| Crystal | Theory | Remark | E_form [eV] |
|---|---|---|---|
| three-coordinate oxygen vacancy neighboring titanium and scandium in HfO2 at a relative chemical potential Δμ(O) of −4.5 eV | VASP (PBEsol, Makov-Payne) | Fermi level 2 eV below the conduction edge | 0.909 |